| Formula | Space group | Case | Functional | Result |
|---|---|---|---|---|
| TiPt2SSe5 | P3m1 | +3% biaxial strain in the (0001) plane | SCAN | calculated band-gap energy 0.00 eV |
| BaCaSc4O8 | F-43m | - | SevenNet-0 (machine-learned potential) | mean atomic volume 14.6 Å3/atom |